Calculated properties

Cd6HgTe7 (R3m) by AM05 (remark: doubtful: it includes the strain energy of another functional's geometry) => formation enthalpy -0.33 eV atom⁻¹
Mn2V3AlS8 (R-3m), on the lattice of Mn2Cr3AlS8 by r2SCAN+rVV10 => magnetic moment per atom 0.29 μB per atom
Li2HgSiSe4 (I-42m) by WC => elastic constant C13 29.58 GPa, elastic constant C33 41.33 GPa, elastic constant C44 10.72 GPa, Poisson's ratio (Hill) 0.359, aggregate compressional wave velocity VP 3.314 km/s, transverse wave speed cT in a polycrystalline solid 1.553 km/s
PtNi3Si2 (P-6m2) by MS0 => density of states within about 0.2 eV of the Fermi energy 0.520 states/eV per atom